First-principles data

formula; case; theory; remark; result
amorphous 1:3:2 indium-gallium-zinc oxide; "O atom (neighbours Ga at 1.96 Å (which has 5 O), Zn at 1.97 Å (4 O), Zn at 1.98 Å (5 O), Zn at 2.06 Å (4 O); 3.55 Å from the defect) at an O vacancy (charge 0; the missing O was bonded to 1 In, 1 Ga and 2 Zn; nearest metals Ga at 1.4 Å, Zn at 1.4 Å, In at 2.5 Å, Zn at 2.7 Å and Zn at 3.4 Å), 1 eV broadening applied, energy calibrant: measured ZnO peak"; r2SCAN with half a core hole; "not checked against measurements; a learned potential made the glass"; "maximum cross-section σ_max of the 1st of 2 O K-edge absorption peaks 1.06 Mb; O K-edge XAS peak cross-section (peak 2 of 2) 1.03 Mb"
gas-phase reaction Ta(nPr)Cl4 → TaHCl4 + propene; -; transition-state theory on PBE0-D3(BJ); "not checked against measurements; the saddle lies below the separated products"; "log10 of the HPL rate constant k∞ in s⁻¹ at 200 °C 2.4; log10 of the HPL rate constant k∞ in s⁻¹ at 300 °C 4.3; log10 of the HPL rate constant k∞ in s⁻¹ at 400 °C 5.7"
amorphous In-Zn oxide (In:Zn = 1:3); "Zn atom (bonded to 4 O; 3.50 Å from the defect) at interstitial H (charge +1; as a hydroxyl; nearest metals Zn at 2.3 Å, Zn at 2.4 Å, Zn at 2.4 Å, Zn at 2.6 Å and Zn at 2.6 Å)"; DFT-r2SCAN; "not checked against measurements; a learned potential made the glass; without the cell's charged background, about 0.2 eV higher per unit of positive charge; with the core hole its sign may differ"; "initial-state contribution to the Zn 1s binding energy shift from the average over Zn atoms in the defect-free film -0.14 eV; ΔEB(Zn 1s, initial state) with respect to the same site in the defect-free cell 0.08 eV"
amorphous Ta₂O₅ with 4.7×10¹⁴ OH/cm²; "H2 adsorbed on a full inhibitor layer of acetylacetone (enol) (bound by Hacac + OH* → C5H7O2* + H2O; 3.1 per nm²), 1.27 nm² supercell"; optB88-vdW//r2SCAN+rVV10; "r2SCAN+rVV10 missed its lab check on layers' densities and losses; one patch of a glass that a learned potential made; the slab has a lower form"; molecular E_ads, negative for exothermic adsorption -0.13 eV
amorphous indium gallium zinc oxide (In:Ga:Zn = 1:2:1 in atomic ratio) with interstitial hydrogen; q = -1, O–H group with O–In = 2.20, 2.20 Å, O–Ga = 2.29 Å, H···O = 1.67 Å to the next O; DFT-r2SCAN; "a learned potential made the glass; this method's wavenumbers just missed their lab check"; "harmonic O–H bond-stretching wavenumber 3132 cm^-1; length of the O–H bond 0.994 Å; QTAIM charge of H 0.62 e"
SiH₄ on clean Mo(110); 0.89 intact molecules per nm²; vdW-DF2; "partly dissociated, with a bond stretched by over 18%; at best metastable, as a reacted form is lower in r2SCAN+rVV10"; d_min(Si_ads-Mo_surf) 2.58 Å
gas-phase reaction Zr(OtBu)4 + HF → ZrF(OtBu)3 + tBuOH; -; PBE0-D3(BJ); not checked against measurements; "reaction enthalpy at 298 K -42.8 kJ/mol; reaction entropy change at 298 K, 1 bar 9 J/(mol K)"
alpha-Ga₂O₃; substitutional iron on the gallium site, charge q = 0, 2S = 5, n_def = 1×10²⁰ cm⁻³; r2SCAN + T-matrix and Boltzmann transport; "this method missed its lab check; leaves out scattering by the defect's spin or reorientation"; "mean phonon-defect scattering rate at 1.5 THz (mass perturbation only) 0.0096 ns⁻¹; mean phonon-defect scattering rate at 2 THz (mass perturbation only) 0.033 ns⁻¹; mean phonon-defect scattering rate at 3 THz (mass perturbation only) 0.22 ns⁻¹; mean phonon-defect scattering rate at 4 THz (mass perturbation only) 1.4 ns⁻¹; mean phonon-defect scattering rate at 6 THz (mass perturbation only) 4.2 ns⁻¹; mean phonon-defect scattering rate at 8 THz (mass perturbation only) 6.2 ns⁻¹"
the gas-phase dissociation SiMe(CF3)⁺ → Si(CF3) + CH3⁺; -; ωB97M-V//ωB97X-D3(BJ); not checked against measurements; dissociation energy at 0 K 4.21 eV
bare Ru(0001) versus amorphous SiO2 with 4.1 OH per nm²; "initial uptake of (2,4-dimethylpentadienyl)(ethylcyclopentadienyl)ruthenium after the inhibitor trimethoxy(propyl)silane (100 Pa; a full layer wherever it stays), precursor at 10 Pa"; transition-state theory on optB88-vdW//r2SCAN+rVV10 (no better than guessing on published processes); "r2SCAN+rVV10 missed its lab check on sticking probabilities; first steps on ideal surfaces, not a film's selectivity; one patch of a glass that a learned potential made; the slab has a lower form; this approach missed its lab check on selectivity; uptake on Ru(0001) may be too high; uptake on SiO2 is rough"; "log10 of the uptake rate ratio of Ru(0001) to SiO₂ at 250 °C 21.9; log10 of the uptake rate ratio of Ru(0001) to SiO₂ at 350 °C 18.5"
La atom inserted into amorphous AlN; charge state +1, averaged over the lowest-energy site in each cell; DFT-r2SCAN; a learned potential made the glass; net spin moment 0 μ_B
one Ti atom on free-standing monolayer h-BN with a 21.8° tilt boundary of pentagons and heptagons, with N-N bonds; -; HSE06+rVV10 on r2SCAN+rVV10 geometries; "not checked against measurements; a lower path may be missing; the highest hop lies on one face, not in the crossing"; energy barrier for passing through the monolayer from its lowest-energy site 2.81 eV